tetragonal Sc4BSeS2 (#119) by r2SCAN → formation energy -1.65 eV per atom
cubic K2BiPaO6 (#225) by r2SCAN → formation energy -2.35 eV per atom
rhombohedral SbAs3 (#166) by r²SCAN+rVV10 → formation energy 0.01 eV per atom
triclinic PbCu2MnCl8 (#2) by r²SCAN+U+rVV10 → formation energy -1.02 eV per atom